Relaxed structures from a DFT study of Hf on La's site next to a vacancy of La in La2O3 (P-3m1)

They can include metastable forms, forms that only their symmetry keeps from distorting, and reference structures, such as a clean host or a free molecule. Many lattices were held, and may come from another functional. Learned potentials proposed many of the starting structures, and made any amorphous part.

A supercell with the defect (1 Hf, 46 La and 72 O atoms, charge -1, net moment 1 μB), relaxed in HSE06:
119
Lattice="0 13.6321 0 11.8057 -6.816 0 0 -6.816 -12.254" pbc="T T T"
O 5.91 -10.142 -12.193
O 6.182 -3.616 -12.196
O 7.85 -0.04 -12.207
O 0.002 0.055 -12.2
O 4.104 -7.105 -12.07
O 9.846 -3.413 -12.141
O 3.921 0.359 -12.12
La 3.929 -4.554 -10.964
La 0.037 -4.583 -10.77
La 11.724 -4.511 -10.754
La 5.838 -1.101 -10.823
La 1.99 -0.964 -10.814
La 7.923 2.252 -10.751
La 9.892 -7.972 -10.732
La 7.827 -4.541 -10.709
La 9.718 -1.211 -10.698
La 3.981 2.326 -10.72
La 2.021 5.654 -10.679
La 5.955 -8.008 -10.65
O 3.87 -2.271 -10.281
O 0.08 -2.27 -10.171
O 2.028 -5.717 -10.074
O 5.863 -5.714 -10.078
O 9.806 -5.728 -10.071
O 11.784 -2.199 -10.098
O 9.886 1.046 -10.121
O 1.939 1.246 -10.101
O 5.942 1.161 -10.077
O 7.944 -9.105 -10.03
O 7.79 -2.253 -10.03
O 3.957 4.589 -9.966
O 3.936 -4.457 -8.408
O 11.706 -4.525 -8.357
O 1.981 -1.067 -8.402
O 5.817 -1.111 -8.357
O 9.924 -7.964 -8.273
O 0.015 -4.536 -8.293
O 9.768 -1.168 -8.253
O 7.977 2.233 -8.34
O 5.945 -7.976 -8.18
O 7.841 -4.527 -8.23
O 3.957 2.318 -8.207
O 1.971 5.647 -8.205
La 5.812 -5.658 -7.67
La 9.788 -5.689 -7.651
La 0.087 -2.282 -7.684
La 3.889 -2.272 -7.741
La 9.908 1.113 -7.658
La 1.922 1.208 -7.69
La 5.965 1.182 -7.679
La 2.041 7.972 -7.667
La 7.76 -2.251 -7.622
La 11.78 -2.28 -7.631
La 7.935 4.498 -7.6
La 3.957 4.585 -7.522
O 3.924 7.115 -6.3
O 1.99 -3.309 -6.212
O 1.753 3.185 -6.183
O 6.148 3.214 -6.202
O 7.959 -6.866 -6.073
O 9.843 -3.448 -6.062
O 5.819 -3.28 -6.142
O 7.741 0.007 -6.073
O 11.758 -0.04 -6.111
O 9.903 3.398 -6.093
O 0.132 0.073 -6.035
O 3.808 0.148 -6.005
La 3.901 2.259 -4.767
O 3.936 4.563 -4.79
La 11.774 -4.557 -4.663
La 3.923 -4.447 -4.656
La 9.835 -7.975 -4.579
La 7.869 -4.547 -4.617
La 9.844 -1.166 -4.594
La 5.881 -1.087 -4.577
La 1.971 -0.977 -4.556
La 7.854 2.233 -4.604
La 11.79 2.31 -4.602
La 1.922 5.725 -4.557
La 5.965 5.711 -4.579
O 5.865 -5.633 -4.038
O 7.853 -2.272 -3.964
O 11.797 -2.31 -3.963
O 9.877 1.103 -3.957
O 7.901 4.497 -3.972
O 1.972 8.013 -4.014
O 9.778 -5.719 -3.941
O 3.874 -2.169 -3.934
O 0.061 11.398 -3.911
O 5.775 1.243 -3.823
O 2.056 1.349 -3.635
O 11.753 -4.655 -2.269
O 6.031 5.766 -2.275
O 7.818 -4.563 -2.178
O 9.862 -1.174 -2.153
O 5.928 -1.144 -2.196
O 7.935 2.227 -2.196
O 1.822 5.78 -2.238
O 3.929 9.161 -2.223
O 1.924 -0.877 -2.106
O 9.839 5.652 -2.109
O 0.014 9.125 -2.149
La 0.076 4.481 -1.553
La 2.013 7.949 -1.553
La 5.821 7.915 -1.562
La 9.761 -5.698 -1.531
La 7.865 -2.29 -1.507
La 3.909 -2.202 -1.52
La 9.88 1.101 -1.527
Hf 1.613 1.178 -1.539
La 7.79 4.506 -1.526
La 0.049 11.401 -1.502
La 6.011 1.099 -1.427
O 3.648 1.43 -1.112
O 0.247 0.216 -0.241
O 1.558 2.879 -0.244
O 9.784 -3.488 -0.007
O 7.855 -0.037 -0.044
O 1.998 10.415 -0.042
